DFT results

Compound; Case; Method; d(W–Al) for the 4th–6th nearest Al atoms [angstrom]; Radial spring constant between tungsten and the 4th to 6th closest aluminum atoms [eV/Å²]
2H-AlN; W_i center, charge state q = 0; r2SCAN; 2.42; 9.4